DFT results

Crystal  Case  Method  Remark  Integrated IR absorption intensity per cell, polarised along the surface normal [km/mol]
α-cristobalite SiO2(101) surface with 4.9 single silanol groups per nm²  band of the bend of OH bonded to Si (the higher in wavenumber of 2 such; one mode per cell) at the reacting site before the step Ta-O-H* + HfCl4 → Ta-O-HfCl3* + HCl (earlier: TaCl5 binds at O-H and loses Cl as HCl, then H2O replaces the grafted group's Cl with OH, releasing HCl (four times)), supercell cross-section 1.6 nm²  DFT (PBEsol)  not checked against measurements  30